First-principles data

At the HSE06 ΔSCF on r²SCAN+rVV10 geometries level, a Mo atom (in ClMoO2; bonded to 2 O and Cl, and to Si of the surface) of the adsorbed product of the step MoO2Cl2 → MoO2Cl* + Cl* on bare Si(100) p(2×2) surface with tilted dimers (adsorption density 0.85 nm⁻²) (remark: not checked against measurements; the product may have lower forms; less sure, as electrons probably drifted into a level that the hole pulls down; about the mean of a spin-split line; less sure for a transition metal in a compound) shows a Mo 3d5/2 binding energy shift with respect to Mo bound to 2 O and 2 Cl atoms in gaseous MoO2Cl2 of -5.21 eV.